Computed values

Formula; Symmetry; Case; Theory; Remark; Result
ordered Mg₀.₄Zn₀.₆S; Imm2; (100)-oriented surface, 5.8 Å thick film; HISS; doubtful: it includes the strain energy of another functional's geometry; γ_surf 0.60 J m⁻²
BaMg₂PtAu; Fmm2; -; HSEsol; -; calculated bandgap energy 0.00 eV
In₅Se₈; I4̄m2; -; GGA-PBEsol; doubtful: the cells may differ in a second way, such as a distortion that only some of them made, so their differences needn't come from the stated change; D(E) averaged from about 0.4 eV below to about 0.4 eV above E_F 0.569 states/eV per atom
CsRbLi2SiO4; P-1; -; r²SCAN; -; E_mix (ref. Rb₂Li₂SiO₄ and Cs₂Li₂SiO₄, both P1̄) -4.038 meV per atom